First-principles data

Task: estimate the TPSS result for tetragonal NiCoRuSi6 [I4mm] (at a pressure of 1.5 GPa).
Answer: calculated E_g 0.0 eV